PBE0-D3(BJ)//ωB97X-D3(BJ) gives the gas-phase abstraction Ta(CH3)3Cl2 + NH2 → Ta(CH2)(CH3)2Cl2 + NH3 (remark: the same calculation in ωB97M-V missed its lab check on activation energies) a doublet TS enthalpy relative to isolated reactants (T = 298 K) of 10.8 kJ mol⁻¹.
ωB97M-V//ωB97X-D3(BJ) gives the gas-phase protolysis TaH3Cp2 + N2H4 → TaH2(NH2NH)Cp2 + H2 (remark: this method missed its lab check on activation energies; part of the path wasn't followed, so the barrier may be higher) a ΔH‡(298 K) relative to separated reactants on the singlet surface of 190.9 kJ mol⁻¹.
PW6B95-D3(BJ)//ωB97X-D3(BJ) predicts that the protonolysis reaction Si(OCH₃)(OH)₃(g) + H₂O(g) → Si(OH)₄(g) + CH₃OH(g) (remark: the same calculation in ωB97M-V missed its lab check on activation energies) has a ΔH‡(298 K) relative to separated reactants on the singlet surface of 73.1 kJ mol⁻¹.
PBE0-D3(BJ)//ωB97X-D3(BJ) predicts that the vapor-phase conversion of Rh(CH₂CHCH₂)(CO) into Rh(CH₂CHCH₂)(SiH₂Cl)Cl(CO) via SiH₂Cl₂ oxidative addition (remark: the same calculation in ωB97M-V missed its lab check on activation energies; part of the path wasn't followed, so the barrier may be higher; a lower saddle may exist) has a ΔH‡(298 K) relative to separated reactants on the singlet surface of -63.0 kJ mol⁻¹.
PW6B95-D3(BJ)//ωB97X-D3(BJ) predicts that the gas-phase oxidative addition Ru(Me-amd)2(CO) + N2H4 → Ru(Me-amd)2(NH2)2(CO) (Me-amd: N,N'-dimethylacetamidinate) (remark: the same calculation in ωB97M-V missed its lab check on activation energies; spin-contaminated) has a ΔH‡(298 K) relative to separated reactants on the singlet surface of 150.6 kJ mol⁻¹.
PW6B95-D3(BJ)//ωB97X-D3(BJ) predicts that the bimolecular gas-phase exchange SnH(CH₃)₃ + BH₃ → SnH₂(CH₃)₂ + BH₂CH₃ (remark: not checked against measurements) has a ΔH‡(298 K) relative to separated reactants on the singlet surface of 15.9 kJ mol⁻¹.
PBE0-D3(BJ)//ωB97X-D3(BJ) gives the gas-phase activation of HI by Ir(Me-amd)(CO)₂ to give the oxidative addition product IrH(Me-amd)I(CO)₂ (Me-amd: N,N'-dimethylacetamidinate) (remark: the same calculation in ωB97M-V missed its lab check on activation energies) a ΔH‡(298 K) relative to separated reactants on the singlet surface of -19.6 kJ mol⁻¹.
r2SCAN-D4//ωB97X-D3(BJ) gives the protonolysis reaction W(CH₃)₄(NH₂)₂(g) + NH₃(g) → W(CH₃)₃(NH₂)₃(g) + CH₄(g) (remark: the same calculation in ωB97M-V missed its lab check on activation energies) a ΔH‡(298 K) relative to separated reactants on the singlet surface of 48.4 kJ mol⁻¹.
PBE0-D3(BJ)//ωB97X-D3(BJ) predicts that the vapor-phase conversion of Mo(CH₂CHCHCH₂)₂ into MoH(CH₂CHCHCH₂)₂(NH₂) via NH₃ oxidative addition (remark: the same calculation in ωB97M-V missed its lab check on activation energies) has a transition-state enthalpy relative to the separated reactants at 298 K for the triplet pathway of 68.5 kJ mol⁻¹.
PBE0-D3(BJ)//ωB97X-D3(BJ) gives the gas-phase reaction Hf(MeCp)2(CH3)2 + Si(O)(OSiH3)2 → Hf(OSi(OSiH3)2(cyclo[C(CH3)CHCHCHCH]))(MeCp)(CH3)2 (second reactant: a molecular model of a silanone, which is an Si=O; surface modeled: silica) (remark: not checked against measurements; a lower saddle may exist) a ΔH‡(298 K) relative to separated reactants on the singlet surface of 16.0 kJ mol⁻¹.
PW6B95-D3(BJ)//ωB97X-D3(BJ) predicts that the vapor-phase conversion of RuF₅ and CH₃ into RuF₄ and CH₃F by an abstraction mechanism (remark: the same calculation in ωB97M-V missed its lab check on activation energies) has an activation enthalpy at 298 K (from separated reactants, quintet path) of -31.3 kJ/mol.
r2SCAN-D4//ωB97X-D3(BJ) gives the protonolysis reaction SiHCl₂I(g) + HI(g) → SiHClI₂(g) + HCl(g) (remark: the same calculation in ωB97M-V missed its lab check on activation energies) a ΔH‡(298 K) relative to separated reactants on the singlet surface of 146.1 kJ mol⁻¹.
ωB97M-V//ωB97X-D3(BJ) gives the bimolecular gas-phase exchange SiHBr₃ + AlH₃ → SiH₂Br₂ + AlH₂Br (remark: not checked against measurements) a ΔH‡(298 K) relative to separated reactants on the singlet surface of 7.0 kJ mol⁻¹.
PBE0-D3(BJ)//ωB97X-D3(BJ) predicts that the gas-phase silylation Ni(tmeda)Cl2 + SiH2Cl2 → Ni(SiHCl2)(tmeda)Cl + HCl (tmeda: tetramethylethylenediamine) (remark: not checked against measurements; spin-contaminated) has a ΔH‡(298 K) relative to separated reactants on the singlet surface of 114.3 kJ mol⁻¹.
PBE0-D3(BJ)//ωB97X-D3(BJ) predicts that the gas-phase ligand exchange MoHCp(CO)3 + SiH2Cl2 → MoCpCl(CO)3 + SiH3Cl (remark: not checked against measurements; part of the path wasn't followed, so the barrier may be higher) has a ΔH‡(298 K) relative to separated reactants on the singlet surface of 152.9 kJ mol⁻¹.
ωB97M-V//ωB97X-D3(BJ) predicts that the protonolysis reaction WO₂Cl₂(g) + HBr(g) → WO₂BrCl(g) + HCl(g) (remark: this method missed its lab check on activation energies) has a ΔH‡(298 K) relative to separated reactants on the singlet surface of 54.7 kJ mol⁻¹.